Task: estimate the r2SCAN+rVV10 result for Y8PdS3 (space group P63mc).
Answer: site-projected magnetic moment of Pd 0.04 μB

Task: estimate the r2SCAN meta-GGA result for intermetallic VMo3Rh6 (space group #11).
Answer: site-projected magnetic moment of V 0.89 μB